{"compound": "the gas-phase reaction Co(dmap)3 + H2O → Co(OH)(dmap)2 + Hdmap", "system": "dmap: 1-dimethylamino-2-propoxo", "method": "PBE0-D3(BJ)", "remark": "not checked against measurements; a ground state's spin is unsure", "ΔrH(298 K) [kJ mol⁻¹]": 3.4, "ΔS of reaction at T = 298 K and p = 1 bar [J/(mol K)]": 52}